DFT results

CaLa₂GeO [P4/mmm, No. 123] by WC (remark: doubtful: it includes the strain energy of another functional's geometry) → formation energy from the elements -1.58 eV atom⁻¹
CaAl₂Te₄ [I422, No. 97] by r²SCAN → formation energy from the elements -0.91 eV atom⁻¹
LiHg₂TlSe₂S₂ [C2, No. 5] by DFT-LDA (remark: doubtful: it includes the strain energy of another functional's geometry) → formation energy from the elements -0.43 eV atom⁻¹
W3Fe5 [P4/mmm] by r2SCAN+rVV10 (remark: doubtful: it includes the strain energy of another functional's geometry) → formation energy from the elements 0.15 eV atom⁻¹
ordered Sn₀.₂₅Si₀.₅Ge₀.₂₅ [Imm2, No. 44] by GGA-PBEsol → formation energy from the elements 0.12 eV atom⁻¹
IF [P21/c] by rVV10 → formation energy from the elements -1.17 eV atom⁻¹
In₂Ga₂AlSb₅ [Imm2, No. 44] by HSE → formation energy from the elements -0.24 eV atom⁻¹
ZrMo₃Ga₂C₂ [P3m1, No. 156] by r²SCAN → formation energy from the elements -0.34 eV atom⁻¹
PtCu2Al2 [Cm] by mBEEF → formation energy from the elements -0.63 eV atom⁻¹
TiAs₂O₆F₂ [P-3, No. 147] by r2SCAN+D3(BJ) → formation energy from the elements -2.07 eV atom⁻¹
Sb₃Al₂AsN₂P₂ [Cm, No. 8] by GGA-PBEsol → formation energy from the elements -0.01 eV atom⁻¹
SnPtS₂Te₂ [P2/m, No. 10] by optB88-vdW → formation energy from the elements -0.41 eV atom⁻¹
Cu₂Ag₂Zn [I4/mmm, No. 139] by optB86b-vdW → formation energy from the elements 0.00 eV atom⁻¹
TaRh₂Zn [P4/mmm, No. 123] by vdW-DF2 → formation energy from the elements -0.46 eV atom⁻¹
Ag2AlBSe4 [I-4] by r2SCAN-L (remark: doubtful: it includes the strain energy of another functional's geometry) → formation energy from the elements -0.39 eV atom⁻¹
SrCaSn₂O₆ [Amm2, No. 38] by PBEsol+D3(BJ) → formation energy from the elements -2.44 eV atom⁻¹